Calculated properties

At the PET-OMAD-S (machine-learned potential) level, Y₂Pt₂In₃ (space group C2/m) shows a min. optical phonon freq. at Γ (imag. as negative) of 76.26 1/cm.
According to MS-PBEl, the (110) surface of MnAuAg (space group I4mm) (11.8 Å film) has an E_vac − EF of 4.39 eV.
At the PBEsol level, a neutral H interstitial in SrCuTeO6 (space group P312) (27-atom cell, from the pure elements) (remark: doubtful: the cell isn't fully relaxed) shows an energy of formation of -1.71 eV.
According to optB86b-vdW, Ta substituting for Rh in NbRh (space group P4/mmm) (1 in 16) (remark: doubtful: it includes the strain energy of another functional's geometry) has an energy of substitution of 1.34 eV.